Computed values

We ran r2SCAN meta-GGA on PdSSe (C2/m, no. 12) and found that its Im ε_inter at ħω = 0.5 eV is 0.35, its Im ε_inter at ħω = 0.75 eV is 0.92, its Im ε_inter at ħω = 1 eV is 7.3, its Im ε_inter at ħω = 1.25 eV is 16, its Im ε_inter at ħω = 1.5 eV is 18 and its Im ε_inter at ħω = 2 eV is 16.
When AgAu₃Mg₅ (P6₃/mcm, no. 193) is calculated with r2SCAN meta-GGA, the Im ε_inter at ħω = 3 eV is 5.3 and the Im ε_inter at ħω = 5 eV is 3.2.
When Ca₄Ir₂Mg₃ (C2/m, no. 12) is calculated with r2SCAN meta-GGA, the Im ε_inter at ħω = 0.5 eV is 56, the Im ε_inter at ħω = 0.75 eV is 46, the Im ε_inter at ħω = 1 eV is 29, the Im ε_inter at ħω = 1.25 eV is 21, the Im ε_inter at ħω = 1.5 eV is 18 and the Im ε_inter at ħω = 2 eV is 10.
We ran r2SCAN meta-GGA on AgLa₂Rh₂ (P4/mbm, no. 127) and found that its Im ε_inter at ħω = 0.5 eV is 36, its Im ε_inter at ħω = 0.75 eV is 31, its Im ε_inter at ħω = 1 eV is 29, its Im ε_inter at ħω = 1.25 eV is 32, its Im ε_inter at ħω = 1.5 eV is 32 and its Im ε_inter at ħω = 2 eV is 24.